| Compound | Symmetry | Method | Result | observed |
|---|---|---|---|---|
| Mg$_{10}$ZnO$_{10}$(OH)F | No. 166 | r²SCAN+rVV10 | conduction-band density of states effective mass 0.45 m_e; hole DOS mass 2.46 m_e; minimum CB to CB+1 separation ΔE$_{min}$ around the CBM 1.16 eV; effective electron mass m$_n$* in the direction of lowest mass 0.40 m_e; energy separation between the CBM and the opposite-spin conduction band edge 0.00 eV; energy separation to the next conduction band at the CBM 1.17 eV | - |
| SrSnF$_6$ | No. 84 | r2SCAN | conduction-band density of states effective mass 0.68 m_e; hole DOS mass 10.74 m_e; minimum CB to CB+1 separation ΔE$_{min}$ around the CBM 0.86 eV; effective electron mass m$_n$* in the direction of lowest mass 0.67 m_e; electron effective mass in the heaviest direction 0.75 m_e; energy separation between the CBM and the opposite-spin conduction band edge 0.00 eV | - |
| wurtzite silicon carbide | - | r2SCAN | conduction-band density of states effective mass 0.58 m_e; hole DOS mass 1.98 m_e; effective electron mass m$_n$* in the direction of lowest mass 0.26 m_e; electron effective mass in the heaviest direction 0.43 m_e; energy separation between the CBM and the opposite-spin conduction band edge 0.00 eV; closest approach in energy of the top valence band to the next lower band around the VBM 0.00 eV | SiC (α, wurtzite, P63mc): electron mass = 0.6 m_e |
| NaAcS$_2$ | No. 166 | r²SCAN+rVV10, without spin-orbit coupling, at 300 K | conduction-band density of states effective mass 1.37 m_e; hole DOS mass 6.81 m_e | - |
| Cu$_3$Sc$_2$AlO$_6$ | No. 167 | r²SCAN, without spin-orbit coupling, at 300 K | conduction-band density of states effective mass 5.79 m_e; hole DOS mass 5.44 m_e | - |
| HfGe2O6 | C2/c | r²SCAN+rVV10 | conduction-band density of states effective mass 0.55 m_e; hole DOS mass 4.64 m_e; minimum CB to CB+1 separation ΔE$_{min}$ around the CBM 1.64 eV; effective electron mass m$_n$* in the direction of lowest mass 0.42 m_e; electron effective mass in the heaviest direction 0.85 m_e; energy separation between the CBM and the opposite-spin conduction band edge 0.00 eV | - |
| spinel zinc gallate | No. 227 | r²SCAN+rVV10 | conduction-band density of states effective mass 0.27 m_e; hole DOS mass 13.06 m_e; minimum CB to CB+1 separation ΔE$_{min}$ around the CBM 3.50 eV; effective electron mass m$_n$* in the direction of lowest mass 0.27 m_e; electron effective mass in the heaviest direction 0.27 m_e; energy separation between the CBM and the opposite-spin conduction band edge 0.00 eV | - |
| LiBeGa$_4$As$_5$ | No. 82 | r²SCAN, without spin-orbit coupling, at 300 K | conduction-band density of states effective mass 0.15 m_e; hole DOS mass 0.44 m_e | - |
| LiZn2Be2AlS6 | Pna21 | r2SCAN | conduction-band density of states effective mass 1.66 m_e; hole DOS mass 2.09 m_e; minimum CB to CB+1 separation ΔE$_{min}$ around the CBM 0.00 eV; effective electron mass m$_n$* in the direction of lowest mass 0.36 m_e; electron effective mass in the heaviest direction 2.77 m_e; energy separation between the CBM and the opposite-spin conduction band edge 0.00 eV | - |
| delafossite YCuO$_2$ | No. 166 | r2SCAN | conduction-band density of states effective mass 1.70 m_e; hole DOS mass 13.85 m_e; average hole effective mass (r2SCAN) 3.20 m_e; minimum CB to CB+1 separation ΔE$_{min}$ around the CBM 1.65 eV; effective electron mass m$_n$* in the direction of lowest mass 0.68 m_e; electron effective mass in the heaviest direction 0.82 m_e | - |
| DyLuCu2O4 | P2/m | r2SCAN | conduction-band density of states effective mass 0.90 m_e; hole DOS mass 14.15 m_e; average hole effective mass (r2SCAN) 2.93 m_e; minimum CB to CB+1 separation ΔE$_{min}$ around the CBM 0.25 eV; effective electron mass m$_n$* in the direction of lowest mass 0.55 m_e; electron effective mass in the heaviest direction 0.91 m_e | - |
| Li$_6$MgTe$_4$ | No. 166 | r²SCAN+rVV10 | conduction-band density of states effective mass 2.05 m_e; hole DOS mass 1.07 m_e; minimum CB to CB+1 separation ΔE$_{min}$ around the CBM 0.17 eV; effective electron mass m$_n$* in the direction of lowest mass 0.45 m_e; electron effective mass in the heaviest direction 2.24 m_e; energy separation between the CBM and the opposite-spin conduction band edge 0.00 eV | - |